Sc4IrCoPt2 (#166) | PBEsol+DMFT | largest screened d-shell local moment in the paramagnetic phase 0.750 μB | largest instantaneous d-shell magnetic moment 1.533 μB | QP mass enhancement 1.661